Calculated properties

We ran GGA-PBEsol on RuCo$_{6}$ in No. 12 (biaxial ε$_{∥}$ = -0.5%, (100) plane) (remark: doubtful) and found that its total magnetic moment per atom is 1.26 μ_B/atom. When BaPdBi$_{2}$ in No. 63 (at the lattice parameters of BaPdSb$_{2}$) is calculated with r2SCAN+SOC, the DOS within ~0.2 eV of E$_{F}$ is 0.295 states/eV per atom.